First-principles data

Mg5Se4S (Immm) by HSE => calculated lowest direct bandgap 2.71 eV, calculated band gap with SOC 2.65 eV